Computed values

* amorphous SiO2 with 4.1 Si-CH3 groups/nm², C atom (in a molecule with no bond to the surface; bonded to 3 H and N; one of 6 alike) of intact adsorbed HfCp(NMe2)3, coverage 0.69 per nm²: HSE06 ΔSCF on r²SCAN+rVV10 geometries (remark: its lab check passed, but had no case like this; one small patch, and a learned potential made the glass) C 1s XPS peak position on a binding-energy scale zeroed at the adsorbate-free surface's vacuum level and calibrated with one measured line 289.91 eV
* a 4-atom Ta cluster on bare cubic TaN(100), distorted, lowest heaped or upright form: DFT (PBEsol) (remark: a soft, vacancy-free slab, unlike the real crystal) d_min(Ta-Ta) in the cluster 2.58 Å, minimum distance to surface N atoms 2.04 Å, sum of the Bader charges of the cluster atoms 0.97 e, cluster-projected net spin moment, Hirshfeld scheme 2.0 Bohr magnetons, cluster adhesion energy referenced to the unrelaxed gas-phase cluster in its supported shape (positive means bound) 8.39 eV
* Mo(110) (clean surface), reaction SiH2(NEt2)2 → SiH(NEt2)2* + H* (SiH2(NEt2)2 = bis(diethylamino)silane) at a full inhibitor layer of butanethiol (bound by BuSH → C4H9S* + ½ H2; 5.9 per nm²), less one molecule per cell,, 1.54 nm² cell, gas at 10 Pa: transition-state theory on rev-vdW-DF2//r²SCAN+rVV10 (remark: not checked against measurements; from a constrained structure, not a true saddle; the final products' energy is unknown; with estimated vibrations) log10 of the net rate per site in s⁻¹ at 150 °C, ignoring competing reactions -59.6, log10 of the net rate per site in s⁻¹ at 250 °C, ignoring competing reactions -48.8, log10 of the net rate per site in s⁻¹ at 350 °C, ignoring competing reactions -41.5
* amorphous InGaZnO4 with a low mass density of 5.53 g cm⁻³, O atom (bonded to 1 Ga and 2 Zn; 3.75 Å from the defect) at interstitial H (charge +1; as a hydroxyl; nearest metals Zn at 2.4 Å, Ga at 2.6 Å, Ga at 2.6 Å, In at 3.1 Å and Zn at 3.2 Å): HSE06 on r²SCAN geometries (remark: such values missed their lab check; a learned potential made the glass) ¹⁷O quadrupole coupling constant (C_Q) -3.96 MHz
* reaction SiH4* + Cl* → SiH3* + HCl* on Co/Si-terminated CoSi(100) precovered with 8.5 Cl per nm², 1.17 nm² cell: optB88-vdW//rev-vdW-DF2 (remark: the same calculation in rev-vdW-DF2 missed its lab check on clean surfaces' barriers; the surface itself rearranges; the barrier may be too high, as the path starts above the reactants' lowest state; the layer rearranges into a higher form than its reference, and a lower one may exist) Ea,rev (from separately adsorbed products) 2.24 eV
* magnesium-doped tetragonal ZrO2 (space group P42/nmc) with Mg on 3.12% of its cation sites and compensating vacancies on 1.56% of its O sites, clamped to the polar phase's (111) plane at +2% biaxial strain, in its own lowest orientation, one quasi-random Zr31MgO63 cell: DFT (PBEsol) (remark: the same calculation in r2SCAN+rVV10 missed its lab check; the tetragonal cell is distorted, and is tetragonal only on average) film energy relative to the polar orthorhombic phase (Pca2_1) film 3.7 meV per formula unit
* an isolated pair of neutral Sn and Te atoms, lowest electronic state found, classical scattering by the repulsive part of the potential, Te striking Sn at rest, by laboratory energy: scalar-relativistic r²SCAN (remark: not checked against measurements) Sn at 207 eV 584 eV Å², Sn at 622 eV 1140 eV Å², Sn at 2075 eV 2170 eV Å², Sn at 6225 eV 3500 eV Å²
* magnesium–gold neutral-atom pair in isolation, lowest electronic state found, relative to the separate atoms: scalar-relativistic MP2 (remark: not checked against measurements) potential energy of interaction with the atoms 2 Å apart -0.623 eV, potential energy of interaction with the atoms 2.2 Å apart -1.640 eV
* 4H-SiC, C-site Mg, 4H polytype, quasi-cubic (k) C site, charge +4, Mg relaxed off the site, like an interstitial beside a vacancy, no free-carrier scattering, averaged over directions: HSE06 (partly with r²SCAN force constants) + T-matrix and Boltzmann transport (remark: the same calculation in r2SCAN missed its lab check on dopants that give free carriers; the defect's scattering is probably a little low; from a small supercell, whose images affect the defect strongly; rough, as an atom is too loosely held to be harmonic) defect density required to reduce the lattice thermal conductivity by 10% at room temperature 1.8e+18 cm⁻³, defect density required to reduce the lattice thermal conductivity by 50% at room temperature 3e+19 cm⁻³
* Ge-doped antipolar orthorhombic Pbca Hf0.5Zr0.5O2 with 6.25% of the cation sites occupied by Ge, clamped to the polar phase's (111) plane at -2% biaxial strain, in its own lowest orientation, one quasi-random Hf15Zr15Ge2O64 cell: HSE06 on r²SCAN+rVV10 geometries (remark: not checked against measurements) calculated VBM–CBM gap (counting any defect levels) 5.2 eV
* gaseous GeClI2, name: chlorodiiodogermyl radical: r²SCAN-D4//ωB97X-D3(BJ) (remark: not checked against measurements) vertical ionization energy 8.59 eV, adiabatic ionization energy 7.93 eV, EA_ad 3.66 eV
* β-Si3N4(0001) with 6.0 NH2 and 6.0 NH per nm², C atom (in C5H5Mg; bonded to H, 2 C and Mg; one of 2 alike) of the adsorbed product of the step N-H* + MgCp2 → N-Mg(C5H5)* + CpH, coverage 0.67 per nm²: PBEsol ΔSCF on r²SCAN+rVV10 geometries (remark: not checked against measurements; the product may have lower forms) chemical shift of the C 1s binding energy against C with H, 2 C and Mg neighbours in magnesocene vapour -2.24 eV